Simulation summary

r2SCAN on HSE06 geometries predicts that Bi on Ge's site next to S on Ge's site in diamond-cubic Ge in Fd-3m (at the measured lattice, charge 0, spin 1/2, about Cs symmetry, nucleus: S with 3 Ge at 2.31 to 2.67 Å, part of the defect, 2.67 Å from the atom with the most spin) (remark: this charge is never the stable one; sensitive to the k-mesh) has a quadrupole coupling eQVzz/h of ³³S of 22.3 MHz and a net spin on the atom (in its Voronoi cell) of 0.132 electrons.